DFT results

Within r2SCAN+rVV10 on rescaled rev-vdW-DF2 geometries, the N_Cu defect 4.1 Å below the Cu(111) surface (N displaced from the lattice site after relaxation) (remark: the same calculation in rev-vdW-DF2 missed its lab check on pure metals) is found to have a substitutional impurity formation energy (μ_N set by gaseous NH3 minus 3/2 H2, μ_Cu by bulk solid Cu) of 3.69 eV. An In atom (bonded to 5 O; 3.02 Å from the defect) at an O vacancy holding two H (charge 0; as two H on metals; the missing O was bonded to 1 In and 2 Ga; nearest metals Ga at 1.9 Å, Ga at 2.0 Å, In at 2.3 Å, In at 3.2 Å and Ga at 3.2 Å) in amorphous indium gallium oxide with an atomic In:Ga ratio of 3:1 was studied in r2SCAN (remark: not checked against measurements; a learned potential made the glass; with the core hole its sign may differ), where its In 1s XPS binding energy shift (initial-state approximation) referenced to the mean of all In sites in the defect-free film equals -0.47 eV and its defect-induced initial-state shift in the In 1s binding energy of the same atom equals -0.11 eV. An O atom (bonded to 4 In; 3.30 Å from the defect) at interstitial H (charge +1; as a hydroxyl; nearest metals Zn at 2.3 Å, Zn at 2.5 Å, Zn at 2.5 Å, In at 2.6 Å and In at 2.7 Å) in amorphous In-Ga-Zn oxide (In:Ga:Zn = 3:1:2) was studied in r2SCAN (remark: such values missed their lab check; a learned potential made the glass; the sign means little, as η is near 1), where its ¹⁷O quadrupole coupling constant (C_Q) equals 0.85 MHz and its quadrupole asymmetry parameter η equals 0.96. Within PBEsol, In_4 on clean tetragonal W2N(001) (β-Mo2N structure) (lowest-energy flat-lying configuration) (remark: the surface is metastable, as it has a lower form) is found to have a shortest In-In distance in the cluster of 3.08 Å, a shortest interatomic distance to N in the surface of 2.45 Å, a qB(cluster) of 0.11 e, a cluster-projected net spin moment, Hirshfeld scheme of 0.0 Bohr magnetons and a cluster–support adhesion energy, E_adh (gas-phase cluster fixed in the adsorbed geometry as reference, positive for binding) of 9.40 eV. Within r2SCAN, PtAl2 (space group Fm-3m) (fluorite structure, uniaxial tension along [110], all other stress components relaxed) is found to have a d(Pt–Al) of the most stretched bond at tensile strain ε = 12.5% of 2.709 Å, a d(Pt–Al) of the most stretched bond at tensile strain ε = 15% of 2.750 Å and a d(Pt–Al) of the most stretched bond at tensile strain ε = 17.5% of 2.794 Å. Within LAK on r2SCAN geometries, a Zn atom (bonded to 4 O; 2.47 Å from the defect) at interstitial H (charge +1; as a hydroxyl; nearest metals Zn at 2.2 Å, Zn at 2.5 Å, Zn at 2.5 Å, In at 2.7 Å and Zn at 3.1 Å) in amorphous In-Ga-Zn oxide (In:Ga:Zn = 1:1:2) (remark: such values missed their lab check; a learned potential made the glass) is found to have a ⁶⁷Zn NQCC (C_Q) of -12.9 MHz. Within rev-vdW-DF2//r2SCAN+rVV10, the reaction Al* + 3 F* + 2 pyridine(g) → AlF3(py)2(g) (py = pyridine) at the added Al atom (originally bonded to 5 F) on α-AlF3(01-12) + 1 AlF3 (in-plane supercell area: 1.92 nm2) (remark: not checked against measurements) is found to have an overall reaction energy, normalized per atom removed of 0.25 eV. Within r2SCAN+rVV10//rev-vdW-DF2, C2H4 adsorbed on Rh(111) (remark: the same calculation in rev-vdW-DF2 missed its lab check on binding energies; the slab's lower magnetic state isn't used) is found to have a harmonic Gibbs free energy of adsorption at 10 Pa and 200 °C of -0.33 eV, a harmonic Gibbs free energy of adsorption at 10 Pa and 300 °C of -0.09 eV and a harmonic Gibbs free energy of adsorption at 10 Pa and 400 °C of 0.14 eV. Within PW6B95-D3(BJ)//ωB97X-D3(BJ), the reaction Zn(CH3)2(g) + SiH4(g) → Zn(SiH3)(CH3)(g) + CH4(g) (remark: not checked against measurements) is found to have a ΔrH(298 K) of -42.1 kJ/mol. A substitutional silver impurity at the gallium site (AgGa) in wurtzite GaN (space group P6_3mc) (overall spin moment 1 μB when the defect charge is -1, 0 μB when it is -2, metastable arrangement when it is -1) was studied in HSE06 (remark: the carrier changes its orbital on the way; such barriers missed their lab check, and real ones can be far lower), where its classical barrier to electron trapping by the defect in charge state -1, from configuration-coordinate curves equals 0.39 eV, its Marcus activation energy for electron capture by the defect in charge state -1 equals 0.45 eV and its Marcus hole-capture barrier, q = -2 equals 1.08 eV. the reaction Ni(CH2CHCH2)* → Ni* + CH2CHCH2* on Ni/Si-terminated NiSi(111) was studied in rev-vdW-DF2 (remark: this method missed its lab check; the saddle has no imaginary mode on a rigid slab), where its activation energy (Ea) relative to the adsorbed reactant state equals 0.90 eV. Within LAK on r2SCAN geometries, an In atom (neighbours O at 2.01, 2.05, 2.08 and 2.11 Å; nearest metal Ga at 3.21 Å; 2.72 Å from the defect) at an O vacancy (charge +2; the missing O was bonded to 4 In; nearest metals In at 2.4 Å, In at 2.6 Å, In at 2.6 Å, In at 2.7 Å and Ga at 3.8 Å) in amorphous phase of In-Ga-Zn-O with 3:2:1 cation stoichiometry (remark: such values missed their lab check, which had only other elements; a learned potential made the glass; the sign means little, as η is near 1) is found to have a ¹¹⁵In quadrupolar coupling constant C_Q of 304 MHz and a quadrupole asymmetry parameter η of 0.95. The complex formed by a substitutional silicon impurity at the aluminum site and an aluminum-site vacancy (SiAl–VAl) in wurtzite AlN (space group P6_3mc) (in the q = -2 charge state) was studied in r2SCAN (remark: such values missed their lab check), where its N 1s initial-state CLS (binding-energy scale, perfect-crystal reference) of one atom at a distance of 1.1 Å from the defect centre equals -1.61 eV, its N 1s ΔBE (initial state, defective minus perfect crystal, 2-atom average at 2.4 Å from the defect center) equals -0.08 eV, its N 1s initial-state CLS (binding-energy scale, perfect-crystal reference) of one atom at a distance of 2.6 Å from the defect centre equals -2.56 eV, its N 1s initial-state CLS (binding-energy scale, perfect-crystal reference) of one atom at a distance of 2.8 Å from the defect centre equals -2.17 eV, its N 1s initial-state CLS (binding-energy scale, perfect-crystal reference) of one atom at a distance of 3.2 Å from the defect centre equals -0.14 eV and its N 1s initial-state CLS (binding-energy scale, perfect-crystal reference) of one atom at a distance of 3.5 Å from the defect centre equals -2.56 eV. Within r2SCAN, diffusion of the Cu self-interstitial along the metastable form of the Σ5 (310)[001] symmetric tilt grain boundary in θ-CuAl2 (remark: not checked against measurements; metastable, as the host can rebuild around the defect; a path might leave an antisite behind) is found to have an activation energy for migration along [1-30] of 1.15 eV, an excess migration barrier over bulk for the easiest direction of -0.58 eV and a migration barrier in the easiest direction minus the bulk's, plus the segregation energy of -1.85 eV. the gas-phase reaction Ge(nacnac)2 → Ge(nacnac) + nacnac (nacnac: N,N'-dimethyl-2,4-pentanediiminato) was studied in PBE0-D3(BJ) (remark: not checked against measurements; a ground state's spin is unsure), where its enthalpy of bond dissociation at 298 K equals 141.3 kJ/mol and its ΔS_rxn at 298 K and 1 bar equals 226 J/(mol K). The complex formed by a substitutional gallium impurity at the silicon site and a hydrogen interstitial defect (Ga_Si–H_i) in alpha-quartz SiO2 (charge +1, spin 1/2, about C1 symmetry, nucleus: Si with 4 O at 1.58 to 1.70 Å, 1.7 Å from the atom with the most spin) was studied in r2SCAN on HSE06 geometries (remark: HSE06, which gave the structure, may spread the hole too far), where its N↑ − N↓ in the atom's Voronoi cell equals -0.015 electrons. A Ga atom (neighbours O at 1.78, 1.84, 1.92 and 1.93 Å; nearest metal Ga at 2.73 Å; 2.01 Å from the defect) at an O vacancy (charge +2; the missing O was bonded to 1 Ga and 2 Zn; nearest metals Ga at 2.0 Å, Ga at 3.0 Å, Zn at 3.0 Å, Zn at 3.0 Å and Ga at 3.1 Å) in a-InGaZnO4 (cooling rate 270 K/ps) was studied in LAK ΔSCF on r2SCAN geometries (remark: not checked against measurements; a learned potential made the glass; includes a lasting rearrangement of the glass; without the cell's charged background, about 0.2 eV higher per unit of positive charge), where its core-electron binding energy shift ΔCEBE of Ga 2p from the Ga mean in the defect-free film equals 0.80 eV. Within r2SCAN-D4//ωB97X-D3(BJ), the gas-phase dissociative electron attachment e⁻ + MgCpH → MgCp⁻ + H (remark: not checked against measurements) is found to have a thermochemical threshold Eth(0 K) of 2.16 eV. Within PBEsol, the Zr vacancy on Si-terminated C49 ZrSi2(021) (unreconstructed) (remark: not checked against measurements; its lowest form is Si vacancy plus Si on Zr's site; a lower form of the defect may exist; may not be converged with the cell's size; another, rearranged cut of this plane is lower; this ideal face wouldn't be stable in equilibrium) is found to have an E_form^eff (T = 300 °C, vs. bulk crystal at exact stoichiometry) of 0.95 eV. Within r2SCAN+rVV10, CoCp2 adsorbed on bare RuAl(110) (non-dissociative adsorption, θ = 1.00 nm⁻²) (remark: partly dissociated, with a bond stretched by over 18%; at best metastable, as a reacted form is lower in r2SCAN+rVV10) is found to have a largest C-C bond length change, adsorbed minus free molecule of 0.069 Å. Within HSE06 ΔSCF on r2SCAN geometries, a substitutional vanadium impurity at the zinc site in zincite (ZnO) (charge +3, atom: Zn with 4 O at 1.92 to 2.23 Å, 3.3 Å from the defect) (remark: such values missed their lab check, which had only other elements) is found to have a Zn 2p core-level shift relative to the perfect crystal of 1.57 eV. the gas-phase reaction Hf(NMe2)3(OH) → Hf(NMe2)2(OH) + NMe2 was studied in a collision-limit estimate on r2SCAN-D4//PBE0-D3(BJ) (remark: not checked against measurements), where its upper bound on log10(k∞/s⁻¹) at 200 °C equals -20.3, its upper bound on log10(k∞/s⁻¹) at 300 °C equals -13.4 and its upper bound on log10(k∞/s⁻¹) at 400 °C equals -8.5. The reaction H* + H* → H2(g) (recombinative desorption) at the two atoms of one dimer (Si-H and Ge-H) on otherwise clean 2×1 surface of fully strained Si0.5Ge0.5(001) on Si, in-plane strain −2.0% (2.36 nm² simulation cell) was studied in r2SCAN+rVV10 (remark: this method missed its lab check on barriers; a higher saddle may lie on the way; one random arrangement of the alloy; other bonds change too; the reference surface relaxed to a lower form; the surface rearranged as it relaxed), where its activation energy equals 2.09 eV and its barrier for the back reaction of the adsorbed products equals 0.49 eV. Within transition-state theory on optB88-vdW//r2SCAN+rVV10, the reaction HfCl4 → HfCl3* + Cl* at a full inhibitor layer of 3-hexyne (bound by hexyne → C6H9* + ½ H2; 2.8 per nm²), less one molecule per cell, on pristine TiN(100) (1.78 nm² supercell, gas pressure 10 Pa) (remark: not checked against measurements; its electronic state is in doubt; with estimated vibrations) is found to have an Arrhenius activation energy for reaction from the adsorbed state (250 °C) of 0.91 eV, a log10 k_fwd (k_fwd in s⁻¹, adsorbed reactant) at 250 °C of 4.4, a decadic logarithm of the reverse reaction rate constant, k in s⁻¹, at 250 °C of 11.8 and a log10 of the gross forward rate per site in s⁻¹ at 250 °C, not corrected for the reverse reaction of 3.9. Within rev-vdW-DF2, C on As's site in free-standing monolayer arsenene (buckled honeycomb) (remark: such values missed their lab check) is found to have a (+1/0) CTL above the VBM of -0.10 eV, a (+1/0) CTL below the CBM of 1.67 eV, an ε(+1/0) vs. vacuum of -5.59 eV, a (0/-1) CTL above the VBM of 1.37 eV, a (0/-1) CTL below the CBM of 0.20 eV and an ε(0/-1) vs. vacuum of -4.12 eV. Within r2SCAN+rVV10, the reaction Si-O + NH3 → Si-NH2 + H-O of one molecule with one Si-O bond in FSG (SiOF) with 7 at.% F (modeled as Si36F8O68) (one 1.61 Å Si-O bond singled out for a low TS, attacked Si center bearing 1 F and 3 O, outgoing O attached to 2 Si with its other bond 135° from the one that breaks) (remark: barely checked against measurements; the glass is a bond-switching model; probably about 0.2 eV too low, to judge by coupled cluster on molecules) is found to have a transition-state energy relative to the gas-phase molecule and pristine glass of 0.64 eV. 12.5 cat.% Mo-doped tetragonal ZrO2 (P42/nmc) with compensating vacancies on 6.25% of cation sites (stress-free, Zr26Mo4O64 SQS supercell, one configuration) was studied in r2SCAN+rVV10 (remark: not checked against measurements; the tetragonal cell is distorted, and is tetragonal only on average), where its pseudocubic short-axis length equals 5.096 Å, its intermediate pseudo-cubic cell parameter equals 5.100 Å and its long-axis lattice parameter of the pseudocubic cell equals 5.194 Å. R-stacked bilayer H-MoTe2 in the AbA BcB configuration (biaxial strain of -4%, stacking sequence read from the bottom up, capital letters denote anions) was studied in HSE06 on r2SCAN+rVV10 geometries (remark: not checked against measurements), where its energy difference between the two topmost valence bands at K equals 40 meV and its V_top − V_bottom (mean electrostatic potential at each layer's atoms) equals -30.0 mV. SiC (space group F-43m) (tensile loading in the [111] direction, uniaxial stress state) was studied in r2SCAN, where its d(Si–C) of the most stretched bond at tensile strain ε = 12.5% equals 2.141 Å, its d(Si–C) of the most stretched bond at tensile strain ε = 15% equals 2.222 Å and its d(Si–C) of the most stretched bond at tensile strain ε = 17.5% equals 2.315 Å. A carbon-vacancy complex (CSi–VSi) in c-Si (total magnetic moment 1 μB for q = -1 and 0 μB for q = -2) was studied in r2SCAN (remark: the spin is unsure; one charge would lose its carrier to a band; this method missed its lab check), where its (-1/-2) CTL above the VBM equals 0.79 eV and its (-1/-2) CTL below the CBM equals -0.01 eV. gaseous SnH2Ph (name: dihydrido(phenyl)tin) was studied in B2GP-PLYP-D3(BJ)//ωB97X-D3(BJ) (remark: not checked against measurements), where its first vertical ionization energy equals 7.42 eV, its adiabatic IE equals 6.67 eV, its vertical EA equals 1.38 eV, its adiabatic electron affinity equals 1.98 eV and its anion vertical electron detachment energy (VEDE) equals 2.48 eV. Within r2SCAN, the complex formed by a hydrogen interstitial defect and a hydrogen interstitial defect (H_i–H_i) in CuAu-I ordered In0.5Ga0.5As (space group P-4m2) (q = 0, mostly random alloy modeled by alternating In/Ga (001) layers) (remark: such values missed their lab check; one k-point can split like atoms by about 0.3 eV) is found to have an As 3d ΔBE (initial state, defective minus perfect crystal, 4-atom average at 2.7 Å from the defect center) of 0.00 eV and an As 3d ΔBE (initial state, defective minus perfect crystal, 4-atom average at 4.8 Å from the defect center) of 0.01 eV.